DFT results

crystal; case; theory; remark; result
diamond cubic Si; Cr(Si), charge 0, spin 1, about Td symmetry, nucleus: Si with 4 Si at 2.35 to 2.36 Å, 3.87 Å from the atom with the most spin, mean of 12 alike; HSE06 hybrid DFT; may be spin-contaminated; "atomic spin population (Voronoi partitioning) -0.012 electrons; PAW-sphere s spin population of the atom 0.001 electrons; spin-up minus spin-down p occupation in the atom's PAW sphere -0.002 electrons; d-projected spin magnetization within the atom's PAW sphere -0.002 electrons"
3C-SiC; Cᵢ, 3C polytype, charge +1, spin 1/2, about D2 symmetry, nucleus: Si with 4 C at 1.87 to 1.89 Å, 7.35 Å from the atom with the most spin, mean of 4 alike; HSE06 hybrid DFT; -; "atomic spin population (Voronoi partitioning) 0.002 electrons; PAW-sphere s spin population of the atom 0.001 electrons; spin-up minus spin-down p occupation in the atom's PAW sphere 0.001 electrons"